Calculated properties

Compound, Symmetry, System, Theory, Remark, Result
AlCo₆P₄, P-6m2, -, LDA, -, density of electronic states g(E) within roughly 0.4 eV on either side of the Fermi level 0.601 states/eV per atom
Ti₂TaNi₂Al₁₁, P4mm, +2% biaxial strain in the (100) plane, PBE, -, density of electronic states g(E) within roughly 0.4 eV on either side of the Fermi level 0.420 states/eV per atom; strain-induced change in total energy 7.237 meV atom⁻¹; mean in-plane stress σ∥ (positive = tensile) 3.879 GPa
BaSrPt10, P6/mmm, +1% biaxial strain in the (0001) plane, PBEsol, -, density of electronic states g(E) within roughly 0.4 eV on either side of the Fermi level 0.767 states/eV per atom
ordered Zr₀.₁₂₅Ti₀.₈₇₅N, C2/m, -, PW91, -, density of electronic states g(E) within roughly 0.4 eV on either side of the Fermi level 0.405 states/eV per atom
SnCdO₂, P4mm, -, rev-vdW-DF2, -, density of electronic states g(E) within roughly 0.4 eV on either side of the Fermi level 0.309 states/eV per atom
Ta₄RhAl₁₁, C222, -, LAK, -, density of electronic states g(E) within roughly 0.4 eV on either side of the Fermi level 0.355 states/eV per atom
NbVN₂, P-6m2, -, PBEsol, -, density of electronic states g(E) within roughly 0.4 eV on either side of the Fermi level 0.176 states/eV per atom; energy relative to the ordered Pmm2 structure 0.983 meV atom⁻¹
ScBP₂, P3m1, on the lattice of AlBP2, LDA, -, density of electronic states g(E) within roughly 0.4 eV on either side of the Fermi level 0.424 states/eV per atom
ordered MnS₀.₅Se₀.₅, P2₁/m, on the lattice of Fe2SSe, PBE, -, density of electronic states g(E) within roughly 0.4 eV on either side of the Fermi level 0.414 states/eV per atom; maximum site-projected spin moment 3.624 μB
Ta3FeS6, P6322, -0.5% uniaxial strain along [0001], PBEsol, -, "density of electronic states g(E) within roughly 0.4 eV on either side of the Fermi level 0.364 states/eV per atom; spin polarization around the Fermi energy 2.37 %; maximum site-projected spin moment 0.374 μB; strain-induced change in total energy 0.273 meV atom⁻¹; σ (uniaxial, tension positive) -0.936 GPa"
Ba₃W₂O₈, R-3m, on the lattice of Ba3Cr2O8, r²SCAN, doubtful, density of electronic states g(E) within roughly 0.4 eV on either side of the Fermi level 0.586 states/eV per atom
Li8NbO6, R-3, -, r²SCAN, doubtful, density of electronic states g(E) within roughly 0.4 eV on either side of the Fermi level 0.303 states/eV per atom
SrSnSb, R3, -, AM05, -, density of electronic states g(E) within roughly 0.4 eV on either side of the Fermi level 0.427 states/eV per atom
Mo₃ReS₆Se₂, Cm, +4.5% shear strain between [100] and [010], optB88-vdW, -, density of electronic states g(E) within roughly 0.4 eV on either side of the Fermi level 0.282 states/eV per atom
Hf2Ta3CrC6, Cm, -, RPBE, -, density of electronic states g(E) within roughly 0.4 eV on either side of the Fermi level 0.281 states/eV per atom; spin polarization around the Fermi energy 1.20 %; maximum site-projected spin moment 2.049 μB
Hf₃CN₂, P2₁/m, -2% biaxial strain in the (001) plane, BLYP, -, density of electronic states g(E) within roughly 0.4 eV on either side of the Fermi level 0.254 states/eV per atom
Fe₇Pt₈Pd, Cmmm, -, PBEsol, -, density of electronic states g(E) within roughly 0.4 eV on either side of the Fermi level 0.834 states/eV per atom; spin polarization around the Fermi energy -30.17 %; maximum site-projected spin moment 2.960 μB
ZrCrMnOs, I-4m2, -, PBE, -, density of electronic states g(E) within roughly 0.4 eV on either side of the Fermi level 1.222 states/eV per atom; maximum site-projected spin moment 1.685 μB
molybdenum (Mo), I4/mmm, -, LDA, -, density of electronic states g(E) within roughly 0.4 eV on either side of the Fermi level 0.957 states/eV per atom
YBi₂, Cmce, +5.4% shear strain between [001] and [100], PBE, -, density of electronic states g(E) within roughly 0.4 eV on either side of the Fermi level 0.439 states/eV per atom; strain-induced change in total energy 2.178 meV atom⁻¹; shearing stress 0.267 GPa
Ti7C3N4, I4mm, -, PBE, -, density of electronic states g(E) within roughly 0.4 eV on either side of the Fermi level 0.314 states/eV per atom
TaHfN₂, P3m1, -, PBEsol, -, density of electronic states g(E) within roughly 0.4 eV on either side of the Fermi level 0.585 states/eV per atom
Sc8P3I3, C2/m, -1.5% uniaxial strain along [001], r²SCAN, -, "density of electronic states g(E) within roughly 0.4 eV on either side of the Fermi level 0.690 states/eV per atom; strain-induced change in total energy 1.051 meV atom⁻¹; σ (uniaxial, tension positive) -0.958 GPa"
monoclinic Nb₆C₅, -, -, PBEsol+SOC, -, density of electronic states g(E) within roughly 0.4 eV on either side of the Fermi level 0.343 states/eV per atom